Computed values

We ran rev-vdW-DF2 on the elementary step CHCC(O)CHCHCC* + * → CCCHCHCO* + CHC* on Rh(100) and found that its d(C–C) at the saddle point for the bond being cleaved is 1.95 Å, its magnitude of the imaginary frequency at the transition state in the rigid-slab approximation is 513 cm-1, its net Bader charge of the adsorbate at the transition state is -0.97 e and its ΔZPE‡ (forward) is -0.08 eV. When the surface reaction cyclo[CCCH2CHCCCHCH](a) → CCH2CHCCCHCHC(a) on the Ir(100) facet is calculated with rev-vdW-DF2, the d(C–C) at the saddle point for the bond being cleaved is 2.02 Å, the magnitude of the imaginary frequency at the transition state in the rigid-slab approximation is 498 cm-1, the net Bader charge of the adsorbate at the transition state is -0.77 e and the ΔZPE‡ (forward) is -0.10 eV. We ran rev-vdW-DF2 on CH3CH* dissociation to CH3* + CH* on NiAl(100)-Al and found that its d(C–C) at the saddle point for the bond being cleaved is 2.09 Å, its magnitude of the imaginary frequency at the transition state in the rigid-slab approximation is 589 cm-1, its net Bader charge of the adsorbate at the transition state is -1.80 e and its ΔZPE‡ (forward) is -0.12 eV.